Simulation summary

crystal  space group  system  method  energy of substitution [eV]
tetragonal In4PAs2Sb  I-4, No. 82  N at the As position (site 2 of 2), site fraction 1/8  PET-OMAD-S (machine-learned potential)  1.50